bixbyite In2O3 [Ia-3], substitutional aluminum impurity at the indium site adjacent to a substitutional aluminum impurity at the indium site (Al_In–Al_In), charge +1, spin 1/2, on the In site with 6 O at a mean 2.18 Å and the In site with 6 O at a mean 2.19 Å, about C1 symmetry, nucleus: In with 6 O at 2.11 to 2.32 Å, 2.32 Å from the atom with the most spin by r²SCAN on HSE06 geometries -> NQCC of ¹¹⁵In -151 MHz, N↑ − N↓ in the atom's Voronoi cell -0.007 electrons